Within transition-state theory on r2SCAN+rVV10 (no better than guessing on published processes), the initial uptake of MoCl5 after the inhibitor C6H6 (100 Pa; a layer with a one-molecule gap in each cell wherever it stays) on bare W(110) versus amorphous Si3N4 with 4.3 NH2 and 4.3 NH per nm² (precursor at 10 Pa) (remark: this method missed its lab check on sticking probabilities; first steps on ideal surfaces, not a film's selectivity; one patch of a glass that a learned potential made; the slab has a lower form; this approach missed its lab check on selectivity; uptake on Si3N4 may be too high; uptake on W(110) may be too high) is found to have a log10(R_W(110)/R_Si3N4) for uptake at 250 °C of 0.0, a log10(R_W(110)/R_Si3N4) for uptake at 400 °C of 0.1 and a log10(R_W(110)/R_Si3N4) for uptake at 550 °C of 0.5.